r²SCAN predicts that Ga2Zn5Ag4 [P2/m] has a plasma frequency of 6.08 eV, a rms Fermi velocity of 9.93 ×10⁵ m/s, a resistivity times mean free path of 14.3 ×10⁻¹⁶ Ω m², a lowest plasma frequency of 5.96 eV, a highest plasma frequency of 6.27 eV and a resistivity times mean free path along best axis of 13.7 ×10⁻¹⁶ Ω m².